Simulation summary

Formula & Symmetry & Method & Result \\
\hline
monoclinic ZrTi2SnSe8 (zirconium titanium tin selenide) & C2/m, no. 12 & MGGAC & density of states N(E) averaged over approximately EF ± 0.4 eV 0.136 states/eV per atom \\
monoclinic intermetallic FePt2Pd2Ni3 & P2/m, no. 10 & r2SCAN+rVV10 & net spin moment 0.9 μB per atom \\